{"formula": "Cs3RbAg2Bi2", "sg": "Pm", "case": "K substituting for Cs (site 1 of 3), 8.33% K", "xc": "mBEEF", "theoretical largest Eg near the Fermi energy [eV]": 1.110, "theoretical energy gap between occupied and unoccupied states [eV]": 1.110}
{"formula": "Ti3AgTe6(11-20)", "sg": "#148", "case": "6.6 Å film", "xc": "N12", "remark": "doubtful: it includes the strain energy of another functional's geometry", "E_surf [J/m2]": 0.37}
{"formula": "Al5N4P", "sg": "#119", "xc": "GAM", "mean density of states in a window of roughly ±0.4 eV centred on EF [states/eV per atom]": 0.044}
{"formula": "Zr5C4O", "sg": "#12", "case": "substitutional N on the C site (site 1 of 2), 1 in 12", "xc": "optB88-vdW", "mean density of states in a window of roughly ±0.4 eV centred on EF [states/eV per atom]": 0.302}
{"formula": "Ti5Ge3", "sg": "P63/mcm", "case": "W substituting for Ti (8-fold site), 1 in 20", "xc": "AM05", "remark": "doubtful: it includes the strain energy of another functional's geometry", "substitution energy E_sub [eV]": 1.09}
{"formula": "beta-Cr2N", "sg": "P-31m", "case": "Ti substituting for Cr, 1 in 18", "xc": "HSE06", "remark": "doubtful: it includes the strain energy of another functional's geometry", "substitution energy E_sub [eV]": -3.07}
{"formula": "SrNi2Si(100)", "sg": "#59", "case": "4.0 Å film", "xc": "PBEsol", "E_surf [J/m2]": 1.41}
{"formula": "D0c Pt3Al", "xc": "LDA", "mean density of states in a window of roughly ±0.4 eV centred on EF [states/eV per atom]": 0.509}
{"formula": "V8Ga4BC3", "sg": "#160", "xc": "PBEsol", "E_f [eV/atom]": -0.52}
{"formula": "Co5Si(110)", "sg": "#123", "case": "9.1 Å film", "xc": "HSE06", "theoretical band gap Eg [eV]": 0.00}
{"formula": "CaY4Pt5(101)", "sg": "#123", "case": "10.2 Å film", "xc": "PET-OMAD-S (machine-learned potential)", "E_surf [J/m2]": 1.48}
{"formula": "hexagonal Sb2Te", "sg": "P-3m1", "case": "P substituting for Sb (site 2 of 3), 1 in 24", "xc": "LDA", "mean density of states in a window of roughly ±0.4 eV centred on EF [states/eV per atom]": 0.166}
{"formula": "Mg3S2Se(010)", "sg": "#9", "case": "12.2 Å film", "xc": "LAK", "remark": "doubtful: it includes the strain energy of another functional's geometry", "E_surf [J/m2]": 0.64}
{"formula": "SnZnS2", "sg": "#8", "case": "isolated sheet, 1 layer", "xc": "rVV10", "cleavage energy [J/m2]": 0.45}
{"formula": "TiTa2WN4", "sg": "#156", "case": "substitutional Sb on the Ta site (site 2 of 2), 12.5% Sb", "xc": "r2SCAN+D3(BJ)-ATM+SOC", "mean density of states in a window of roughly ±0.4 eV centred on EF [states/eV per atom]": 0.203}
{"formula": "stannite Cu2HgGeS4", "sg": "I-42m", "case": "Br substituting for S, 1 in 16", "xc": "r2SCAN", "theoretical energy gap between occupied and unoccupied states [eV]": 0.000}